DFT results

DFT (r2SCAN) gives CaCuIn (P-62m) (remark: metallic, and in good metals electrons carry most of the heat) a B/G of 1.97, a longitudinal sound velocity of 4.13 km s⁻¹, a shear wave velocity of 2.27 km s⁻¹, an average sound speed v_avg of 2.53 km s⁻¹, a θ_Debye of 269 K and a minimal lattice thermal conductivity (k_min) of 0.61 W/mK.

DFT (r2SCAN) predicts that PtCs3H5 (P4/mbm) has a B/G of 2.74, a longitudinal sound velocity of 2.11 km s⁻¹, a shear wave velocity of 1.04 km s⁻¹, an average sound speed v_avg of 1.17 km s⁻¹, a θ_Debye of 123 K and a minimal lattice thermal conductivity (k_min) of 0.29 W/mK.

DFT (r2SCAN) gives Sc3ZrRu4 (R-3m) (remark: metallic, and in good metals electrons carry most of the heat) a B/G of 2.34, a longitudinal sound velocity of 5.68 km s⁻¹, a shear wave velocity of 2.96 km s⁻¹, an average sound speed v_avg of 3.32 km s⁻¹, a θ_Debye of 388 K and a minimal lattice thermal conductivity (k_min) of 1.0 W/mK.

r²SCAN+U predicts that VKP2O7 (P21/c) has a B/G of 1.37, a longitudinal sound velocity of 6.09 km s⁻¹, a shear wave velocity of 3.70 km s⁻¹, an average sound speed v_avg of 4.09 km s⁻¹, a θ_Debye of 515 K and a minimal lattice thermal conductivity (k_min) of 1.3 W/mK.

DFT (r2SCAN) gives MgAl4O7 (C2/c) a B/G of 2.37, a longitudinal sound velocity of 8.56 km s⁻¹, a shear wave velocity of 4.45 km s⁻¹, an average sound speed v_avg of 4.98 km s⁻¹, a θ_Debye of 661 K and a minimal lattice thermal conductivity (k_min) of 1.9 W/mK.

DFT (r2SCAN) gives Ba17Sr12 (R3m) (remark: metallic, and in good metals electrons carry most of the heat) a B/G of 2.26, a longitudinal sound velocity of 2.24 km s⁻¹, a shear wave velocity of 1.18 km s⁻¹, an average sound speed v_avg of 1.32 km s⁻¹, a θ_Debye of 98 K and a minimal lattice thermal conductivity (k_min) of 0.16 W/mK.

DFT (r2SCAN) predicts that Sr5Ba3 (Cmmm) (remark: metallic, and in good metals electrons carry most of the heat) has a B/G of 2.20, a longitudinal sound velocity of 2.41 km s⁻¹, a shear wave velocity of 1.28 km s⁻¹, an average sound speed v_avg of 1.43 km s⁻¹, a θ_Debye of 108 K and a minimal lattice thermal conductivity (k_min) of 0.18 W/mK.

r²SCAN+rVV10 predicts that NbAuS3 (P21/m) has a B/G of 2.77, a longitudinal sound velocity of 3.52 km s⁻¹, a shear wave velocity of 1.74 km s⁻¹, an average sound speed v_avg of 1.95 km s⁻¹, a θ_Debye of 210 K and a minimal lattice thermal conductivity (k_min) of 0.51 W/mK.